Calculated properties

cubic antiperovskite Sr3GeO (space group Pm-3m), on the lattice of Sr3SnO; DFT (LDA) (remark: without LO-TO splitting); highest optical phonon frequency at Γ: 266 1/cm
cubic TiRh7 (space group Fm-3m); GFN1-xTB (tight binding) (remark: without LO-TO splitting); highest optical phonon frequency at Γ: 226 1/cm
1T-NbSe2 (space group P-3m1), +1.8% shear strain between [11-20] and [0001]; GFN1-xTB (tight binding) (remark: without LO-TO splitting); highest optical phonon frequency at Γ: 273 1/cm
tetragonal ScZrGa (space group I4mm), using the ScZrAl cell parameters; HSE12 (remark: without LO-TO splitting); highest optical phonon frequency at Γ: 236 1/cm
cubic Ca6Si2O (space group Fm-3m); DFT (PBEsol) (remark: without LO-TO splitting); highest optical phonon frequency at Γ: 360 1/cm
rhombohedral In4As3Sb (space group R3m), (0001) biaxial strain, ε∥ = -1.5%, ε⊥ = 0; DFT (r2SCAN) (remark: without LO-TO splitting); highest optical phonon frequency at Γ: 226 1/cm
monoclinic Rb4IrO4 (space group C2/m), using the Cs4IrO4 cell parameters; DFT (PBEsol) (remark: without LO-TO splitting); highest optical phonon frequency at Γ: 670 1/cm
cubic MoNb6In (space group Pm-3); SevenNet-0 (machine-learned potential) (remark: without LO-TO splitting); highest optical phonon frequency at Γ: 211 1/cm
monoclinic Sn2GePb5 (space group Pm), +4.5% biaxial strain parallel to (001); DFT (PBEsol) (remark: without LO-TO splitting); highest optical phonon frequency at Γ: 161 1/cm
orthorhombic CdZnSeTe (space group Pmm2); DFT (r2SCAN) (remark: without LO-TO splitting); highest optical phonon frequency at Γ: 180 1/cm
Ge2Sn4Se5Te (space group P3m1); MACE-MPA-0 (machine-learned potential) (remark: without LO-TO splitting); highest optical phonon frequency at Γ: 175 1/cm
BaInGeH (space group P3m1); DFT (r2SCAN) (remark: without LO-TO splitting); highest optical phonon frequency at Γ: 1029 1/cm
tetragonal LiAlI4 (space group I-4), -0.5% biaxial strain parallel to (100); PET-MAD-S 1.6 (machine-learned potential) (remark: without LO-TO splitting); highest optical phonon frequency at Γ: 335 1/cm
monoclinic Ti6Al3C2N (space group Cm), +2.4% biaxial strain parallel to (010); MACE-MPA-0 (machine-learned potential) (remark: without LO-TO splitting); highest optical phonon frequency at Γ: 628 1/cm
tetragonal LaRhPb3 (space group I4mm); DFT (r2SCAN) (remark: without LO-TO splitting); highest optical phonon frequency at Γ: 194 1/cm
tetragonal La2YCd (space group P4/mmm); PET-OMAD-S (machine-learned potential) (remark: without LO-TO splitting); highest optical phonon frequency at Γ: 127 1/cm
Na2TaBiO6 (space group R3); SevenNet-l3i5+D3(BJ) (machine-learned potential) (remark: without LO-TO splitting); highest optical phonon frequency at Γ: 808 1/cm
triclinic LiAgIn2Se3Te (space group P1); PET-MAD-S 1.6 (machine-learned potential) (remark: without LO-TO splitting); highest optical phonon frequency at Γ: 331 1/cm
tetragonal AlBN2 (space group P-4m2), +1.5% biaxial strain parallel to (110); DFT (r2SCAN) (remark: without LO-TO splitting); highest optical phonon frequency at Γ: 939 1/cm
cubic HfPtNiZn (space group F-43m), -1% biaxial strain parallel to (111); PET-OMat-S (machine-learned potential) (remark: without LO-TO splitting); highest optical phonon frequency at Γ: 172 1/cm
rhombohedral AgMg2Ga (space group R3m); PET-MAD-S 1.6 (machine-learned potential) (remark: without LO-TO splitting); highest optical phonon frequency at Γ: 259 1/cm
cubic W2MoRu (space group Fm-3m), using the Nb2MoRu cell parameters; hybrid DFT (HSE06) (remark: without LO-TO splitting); highest optical phonon frequency at Γ: 215 1/cm
orthorhombic La3CuGe3 (space group Imm2), -2% biaxial strain parallel to (001); DFT (r2SCAN) (remark: without LO-TO splitting); highest optical phonon frequency at Γ: 239 1/cm
BaGa3Al (space group I4mm); DFT (r2SCAN) (remark: without LO-TO splitting); highest optical phonon frequency at Γ: 275 1/cm
tetragonal CsRbGeBr4 (space group I4mm), +2% biaxial strain parallel to (110); DFT (PBEsol) (remark: without LO-TO splitting); highest optical phonon frequency at Γ: 123 1/cm
monoclinic CsAuS3 (space group C2/c); DFT (PBEsol) (remark: without LO-TO splitting); highest optical phonon frequency at Γ: 420 1/cm
trigonal PNO (space group P32); DFT (PBEsol) (remark: without LO-TO splitting); highest optical phonon frequency at Γ: 1307 1/cm
HfSn4S6Se4 (space group P3m1), +1.5% biaxial strain in the (0001) plane, other dimensions held; PET-OMat-S+D3(BJ) (machine-learned potential) (remark: without LO-TO splitting); highest optical phonon frequency at Γ: 334 1/cm
RbKNaP (space group P63mc); PET-OMAD-S (machine-learned potential) (remark: without LO-TO splitting); highest optical phonon frequency at Γ: 175 1/cm
orthorhombic Pt5Ag3 (space group Cmmm); DFT (r2SCAN) (remark: without LO-TO splitting); highest optical phonon frequency at Γ: 198 1/cm
orthorhombic Ge4SSe2Te (space group Cmmm); PET-OMat-S (machine-learned potential) (remark: without LO-TO splitting); highest optical phonon frequency at Γ: 178 1/cm
tetragonal Ag2HgSiSe4 (space group I-42m); DFT (r2SCAN) (remark: without LO-TO splitting); highest optical phonon frequency at Γ: 404 1/cm